At the RPBE//rev-vdW-DF2 level, the reaction Si3H8* → SiH3SiHSiH3* + H* on Si-terminated MnP-type RhSi(011) (axes b < a < c) precovered with 12.6 Si per nm² (1.58 nm² cell) (remark: the search may have missed a lower arrangement of the layer) shows an E_a of the reverse step, with the products adsorbed apart as the reference of 1.20 eV and a transition-state energy relative to the gas-phase reactant of 0.64 eV.
At the r2SCAN on HSE06 geometries level, a Rh dopant on a Hf site (RhHf) in monoclinic hafnium(IV) oxide (P2_1/c) (charge +2, spin 3/2, about C1 symmetry, nucleus: O with 1 Rh at 1.85 Å and 2 Hf at 2.25 to 2.45 Å, 1.85 Å from the atom with the most spin) (remark: a lower, rearranged state exists) shows an eQV_zz/h at the ¹⁷O nucleus of -3.68 MHz and a spin density integrated over the atom's Voronoi cell of 0.467 electrons.
At the HISS level, the C-site vacancy in the interface region of SiO2 on a 4H-SiC(11-20) substrate (in 4H-SiC, 2.3 Å from interface 1, site coordinated by 4 Si) (remark: one site in one model; the carrier is trapped on other atoms nearby; involves a charge that breaks a bond of the interface's own; the same calculation in HSE06 missed its lab check) shows a spacing of the (q/q−1) and (q+1/q) charge transition levels, U_eff = ε(q/q−1) − ε(q+1/q), at q = +1 of 1.42 eV, a spacing of the (q/q−1) and (q+1/q) charge transition levels, U_eff = ε(q/q−1) − ε(q+1/q), at q = 0 of 0.98 eV and a spacing of the (q/q−1) and (q+1/q) charge transition levels, U_eff = ε(q/q−1) − ε(q+1/q), at q = -1 of 0.91 eV.
According to r²SCAN, an unsupported (10-10) film with a thickness of 1.9 nm, made of Al3 Pd2 (P-3m1) (16-layer slab, Al-terminated on both sides) has a density of states at the Fermi level of 0.218 states/(eV atom).
According to HSE, a N dopant on an O site (NO) in hexagonal germanium(IV) oxide (total magnetic moment 2 μB for q = +1 and 1 μB for q = 0) (remark: the same atoms are lower as another defect) has a mass-weighted atomic displacement between the relaxed +1 and 0 charge states of 4.13 amu^½ Å and a largest atom displacement on changing charge state, +1/0 of 0.40 angstrom.
At the RPBE on r2SCAN geometries level, Cd solute in titanium diboride (P6/mmm) (chemical-potential range limited by precipitation of the pure elements or by vacancies forming spontaneously, without other compounds as competing phases) (remark: not checked against measurements; may not be converged with the cell's size; this route is in doubt) shows a Ti-rich equilibrium activation enthalpy of interstitial diffusion, with its most stable site as the zero of energy of 8.71 eV and a B-rich equilibrium activation enthalpy of interstitial diffusion, with its most stable site as the zero of energy of 11.81 eV.
At the DD-r2SCAN + one-dimensional multiphonon theory with HSE06 coupling level, Cr on Si's site in Si2N2O (Cmc21) (net spin 2 μB at charge 0 and 3 μB at charge -1) (remark: from an extrapolated curve; other routes probably dominate; such values missed their lab check badly, and real capture can be far faster) shows a direct multiphonon-emission cross section for valence-band hole capture at 300 K, q = -1 of 4.8e-24 cm².
At the PBEsol on HSE06 geometries level, the F-N pair (FO–NO) in zircon (ZrSiO4) (charge -1, spin 1/2, about Cs symmetry, nucleus: O with 1 Si at 1.62 Å and 2 Zr at 2.14 to 2.27 Å, 2.27 Å from the atom with the most spin) (remark: this charge is never the stable one) shows a ¹⁷O hyperfine coupling (A_xx + A_yy + A_zz)/3 of 1.71 MHz, a ¹⁷O anisotropic hfi parameter (A∥ − a)/2 of -0.13 MHz, an eQV_zz/h at the ¹⁷O nucleus of -2.69 MHz and a spin density integrated over the atom's Voronoi cell of 0.005 electrons.
At the ωB97M-V/C-PCM//B3LYP-D4 level, the aqueous cleavage of the Si-O bond of SiF-O at a bridgehead of the cage Si(OSiH2O)3SiH (a cluster model of SiO2) by HF (extra explicit waters: 3, etchant: 1 M, mechanism: associative) (remark: this method missed its lab check) shows a G(reactant complex) − G(separated reactants) at 25 °C of 36.9 kJ mol⁻¹, a Gibbs energy of activation for TS1 measured from the separated reactants (Si-F formation and H transfer, 25 °C) of 63.7 kJ mol⁻¹, a G(first intermediate, adduct) − G(separated reactants) at 25 °C of 51.8 kJ mol⁻¹, a G_rel of intermediate 2 (adduct, 25 °C, reference: reactants at infinite separation) of 42.3 kJ mol⁻¹, a TS3 free energy vs. free reactants (Si-O bond rupture, 25 °C) of 42.0 kJ mol⁻¹ and a Gibbs energy ΔG of the post-reactive complex relative to the reactants at infinite separation (25 °C) of 16.6 kJ mol⁻¹.
According to RPBE at r2SCAN's lattice, Hf on Al's site next to interstitial H in wurtzite AlN (P63mc) (charge 0, Cs symmetry) has an average distance between the defect H atom and 2 neighboring Al atoms of 1.815 angstrom.
At the HSE06 on r2SCAN geometries level, an O atom (bonded to 3 In and 1 Ga; 2.70 Å from the defect) at an O vacancy holding one H (charge +1; as H on metal; the missing O was bonded to 1 In and 2 Ga; nearest metals Ga at 1.8 Å, Ga at 2.0 Å, In at 2.6 Å, In at 3.3 Å and In at 3.3 Å) in amorphous In-Ga-O with In:Ga = 2:1 (remark: such values missed their lab check; a learned potential made the glass) shows a ¹⁷O quadrupolar coupling constant C_Q of -1.67 MHz.
At the HSE level, a vanadium dopant on a Si site complexed with a vacant C site in 4H-carborundum (4H polytype, charge 0, spin 1/2, on the hexagonal site of C and the hexagonal site of Si, about Cs symmetry, nucleus: C with 3 Si at 1.86 to 1.89 Å and 1 V at 2.05 Å, 2.05 Å from the atom with the most spin) shows a ¹³C hyperfine A-tensor eigenvalue closest to zero of -17.2 MHz, a principal ¹³C hyperfine coupling constant of intermediate magnitude of -17.6 MHz, an A(¹³C) principal value (largest in magnitude) of -19.3 MHz and a core polarisation term of the ¹³C isotropic HFCC of 2.87 MHz.